According to HISS, potassium interstitial close to the amorphous SiO<sub>2</sub>/amorphous InGaZnO<sub>4</sub> interface (2.0 Å into the amorphous SiO2 from interface 2, bonded to 6 O at charge +1, Fermi level at the VBM of amorphous InGaZnO4, against bcc K) (remark: one site in one model; a hybrid's energy for a metal is a doubtful reference; not checked against measurements) has a formation energy of the +1 charge state of -5.55 eV. At the PBE0-D3(BJ)/SMD//B3LYP-D4 level, NH<sub>3</sub>-promoted hydrolytic Ge-H bond rupture in the GeH<sub>2</sub>(GeH<sub>3</sub>)-H germanium cluster in water (extra explicit H2O: 3, etchant: 1 mol/L, pathway: direct, no adduct) (remark: this method missed its lab check; ωB97M-V's barriers for Ge and SiGe are far above those from measured etch rates) shows a ΔG‡ at 25 °C (maximum rise in G from the reactants or any prior minimum) of 138.4 kJ/mol and a lg(k/s⁻¹) per bond from Eyring theory at 25 °C and c(etchant) = 1 mol/L of -11.4. According to DD-r²SCAN, the N<sub>O</sub>–N<sub>O</sub> center in m-HfO<sub>2</sub> (O sites with 3 Hf ligands, mean bond length 2.08 Å, and 3 Hf ligands, mean bond length 2.08 Å, net spin moment 1 μB when the charge is +3 and 2 μB when it is +2, metastable geometry at charge +2) (remark: it has rearranged away from the named sites; the host also self-traps holes; such values missed their lab check) has an emission bandwidth at 0 K for hole capture by a center of charge +2 of 0.61 eV. At the optB88-vdW//rev-vdW-DF2 level, the splitting of surface-bound SiH<sub>2</sub>Cl<sub>2</sub> into surface-bound SiH<sub>2</sub>Cl and Cl on the Co/Si-terminated (100) face of CoSi already carrying 13.7 adsorbed silicon atoms per square nanometer (supercell area of 1.17 nm²) (remark: the same calculation in rev-vdW-DF2 missed its lab check on clean surfaces' barriers; it binds differently on the clean surface) shows a change in apparent activation energy relative to the clean surface, both measured from the gas phase of 1.37 eV. According to r²SCAN+rVV10, TiI4 on the fully Si–H terminated Si(111) surface (associative (non-dissociative) adsorption at 0.87 nm⁻²) has a total Bader charge summed over the adsorbate atoms, net of nuclear charge of 0.02 e and a vacuum level shift ΔE<sub>vac</sub> due to adsorption of -0.03 eV. According to hybrid DFT (HSE06), C on O's site next to Ge on Ga's site in β-Ga2O3 (C2/m) (charge 0, spin 1/2, on the Ga site with 4 O at a mean 1.84 Å and the O site with 3 Ga at a mean 1.87 Å, about C1 symmetry, nucleus: O with 1 Ge at 1.79 Å and 2 Ga at 1.98 to 2.03 Å, 2.97 Å from the atom with the most spin) (remark: the sign means little, as η is near 1) has a ¹⁷O quadrupole coupling constant of 5.55 MHz and an EFG asymmetry (V<sub>xx</sub> − V<sub>yy</sub>)/V<sub>zz</sub> of 0.90. According to optB86b-vdW on r²SCAN geometries, Co migration by the vacancy mechanism in Al (Fm-3m) (on Al's site, paired with a vacancy of Al) (remark: the same calculation in r2SCAN missed its lab check on differences between solutes) has an activation energy of diffusion with equilibrium vacancies of 1.87 eV and an extrinsic diffusion activation energy (fixed vacancy concentration) of 1.35 eV. According to DD-PBE0 on HSE06 geometries, the Ga<sub>Si</sub>–F<sub>C</sub> center in 4H-SiC (4H polytype, charge +1, spin 1/2, on the hexagonal site of Si and the quasi-cubic site of C, about C1 symmetry, nucleus: Ga with 3 C at 1.94 to 1.95 Å, part of the defect, 3.44 Å from the atom with the most spin) (remark: this charge is never the stable one; the isotropic part lacks core polarization) has a ⁶⁹Ga isotropic hyperfine coupling of 42.5 MHz and a ⁶⁹Ga anisotropic hyperfine parameter b (A∥ = a + 2b) of 19.2 MHz.